| formula | space group | case | method | remark | result | measured |
|---|---|---|---|---|---|---|
| dihafnium sulfide | #194 | - | r2SCAN+SOC | - | density of electronic states g(E) within roughly 0.2 eV on either side of the Fermi level 0.408 states/eV per atom | - |
| Ti3W (001) | #63 | thickness t = 6.6 Å | vdW-DF-cx | - | work function Φ 4.6 eV | - |
| Sb4O7 | P-1 | - | TPSS | - | hole effective mass m_h* harmonically averaged over directions 1.688 m_e | - |
| Sn2Si9C | P3m1 | P substituting for Si (site 6 of 9), 1 in 27 | LDA | - | density of electronic states g(E) within roughly 0.4 eV on either side of the Fermi level 0.221 states/eV per atom | - |
| Hf2Ru6C | #225 | - | r2SCAN+SOC | - | formation energy from the elements -0.4 eV per atom | - |
| ditantalum silicide | #140 | In atom occupying a Si lattice site (In(Si)), substituted fraction x = 1/8 | r2SCAN | - | substitutional energy 3.4 eV | - |
| TiTe2 | P63mc | - | MACE-MPA-0 (machine-learned potential) | doubtful: it includes the strain energy of another functional's geometry | formation energy from the elements -0.7 eV per atom | TiTe2 (P-3m1): formation enthalpy -50.9 kcal/mol |
| SrCa2Al | #123 | neutral Sr vacancy (V(Sr)), 32-atom supercell, elemental reference states | BEEF-vdW | doubtful: it includes the strain energy of another functional's geometry | formation enthalpy 0.7 eV | - |